Simulation summary

HfSi2 [Cmcm], C49 structure, axes c < a < b, in tension along [100], other stresses relaxed by DFT (r2SCAN) (remark: past the first instability in r2SCAN) -> spacing of the Si-Si neighbours stretched most by the load at 12.5% strain in tension 2.711 Å, spacing of the Si-Si neighbours stretched most by the load at 15% strain in tension 2.740 Å, spacing of the Si-Si neighbours stretched most by the load at 17.5% strain in tension 2.769 Å, spacing of the Si-Si neighbours stretched most by the load at 20% strain in tension 2.799 Å, spacing of the Si-Si neighbours stretched most by the load at 22.5% strain in tension 2.834 Å, spacing of the Si-Si neighbours stretched most by the load at 23.8% strain in tension 2.852 Å